Simulation summary

Q: What does rev-vdW-DF2 give for HfTaSSe<sub>3</sub> (P3m1, #156)?
A: The density of states N(E) averaged over approximately E<sub>F</sub> ± 0.4 eV is 0.340 states/eV per atom.

Q: What does r2SCAN give for MgCd<sub>2</sub>Zn<sub>3</sub>O<sub>6</sub> (Cm, #8) (under biaxial strain of +1.2% in the (100) plane)?
A: The harmonic mean of the directional hole effective masses is 0.601 m₀, the strain-induced change in total energy is 1.590 meV atom⁻¹ and the ⟨σ<sub>∥</sub>⟩ (tension positive) is 1.651 GPa.

Task: estimate the PBE+D3(BJ) result for ordered Hf<sub>0.5</sub>Zr<sub>0.5</sub>Cl<sub>4</sub> (P2, #3) (under biaxial strain of -1.5% in the (001) plane) (remark: doubtful).
Answer: harmonic mean of the directional hole effective masses 1.944 m₀

Q: What does PBEsol give for InGa2Al3As6 (Pm)?
A: The unit cell dimension a is 7.046 Å, the lattice constant b is 4.065 Å, the c-axis length is 9.958 Å, the crystal density is 4.568 g/cm3, the average distance from each atom to its closest neighbor is 2.471 Å and the conventional-cell β is 90.05 degrees.

Q: What does PBEsol+U give for K2LiVS4 (Fddd) (-2% biaxial strain in the (001) plane)?
A: The calculated min. direct gap is 1.695 eV.

Task: estimate the PBEsol result for a two-dimensional structure of AuHO<sub>2</sub> (uniaxial strain ε<sub>xx</sub> = -1.5%, x ∥ shortest lattice vector) (remark: doubtful).
Answer: E<sub>vac</sub> − E<sub>CBM</sub> 5.0 eV

Q: What does MACE-MPA-0 (machine-learned potential) give for Co<sub>2</sub>NiCu<sub>2</sub> (R3m, #160)?
A: The polycrystalline shear modulus in the Voigt-Reuss-Hill approximation is 77.60 GPa, the aggregate Young's modulus Y (VRH) is 201.9 GPa, the c<sub>11</sub> is 302.6 GPa, the c<sub>12</sub> is 120.4 GPa, the c<sub>13</sub> is 91.66 GPa and the c<sub>33</sub> is 312.5 GPa.

Task: estimate the optB86b-vdW result for Pb<sub>2</sub>F<sub>2</sub>ClBr (P4mm, #99) (uniaxially strained by -3% along [100]).
Answer: conduction-band effective mass 0.46 m₀

Q: What does PBE+D3(BJ) give for 1T-SnSe2 (P-3m1) (+2.25% shear strain between [11-20] and [1-100]) (remark: doubtful: the gap is so narrow that the bands may be inverted)?
A: The harmonic mean of the directional hole effective masses is 0.607 m₀.

Task: estimate the LDA result for Ba<sub>2</sub>GaSbS<sub>6</sub> (Fm-3m, #225).
Answer: volume 23 Å^3/atom

Task: estimate the MACE-MPA-0 (machine-learned potential) result for Hf<sub>2</sub>GeSiO<sub>8</sub> (Cmmm, #65).
Answer: lowest optical phonon frequency at Γ (imaginary shown as negative) 54.72 cm⁻¹

Task: estimate the revTPSS result for SnC (P6<sub>3</sub>mc, #186).
Answer: calculated band-gap energy 0.6 eV